Calculated properties

compound, symmetry, method, modulus of elasticity in shear [GPa], Young modulus [GPa], experiment
CuMnTeO4F2, Pna2_1, r2SCAN+U, 43, 113, -
Na13Sn4TcO18, C2, r2SCAN+rVV10, 53, 130, -
Al3VO7, R3, r²SCAN, 89, 216, -
Zr4MoC5, R-3m, r²SCAN, 179, 434, -
GaRuO4, I4_1md, r²SCAN, 93, 246, -
seifertite (SiO2), Pbcn, r²SCAN, 237, 573, "SiO2 (amorphous): Young's modulus 75 GPa (fibre); SiO2 (amorphous, silica glass): shear modulus 31.2 GPa"
Hg2GeTe4, I-4, r2SCAN+rVV10, 16, 42, -
NH4Mo2F13, P1, r2SCAN+rVV10, 6, 17, -